| formula | symmetry | case | theory | principal ¹³C hyperfine value (smallest in size) [MHz] | principal ¹³C hyperfine value (middle in size) [MHz] | principal ¹³C hyperfine value (largest in size) [MHz] | core-polarization part of the isotropic ¹³C hyperfine coupling [MHz] |
|---|---|---|---|---|---|---|---|
| C | Fd-3m | Cd on C's site, charge -1, spin 1/2, about C3v symmetry, nucleus: C with 4 C at 1.49 to 1.56 Å, 1.49 Å from the atom with the most spin, mean of 3 alike | HSE | -17.8 | -19.9 | -21.7 | 1.65 |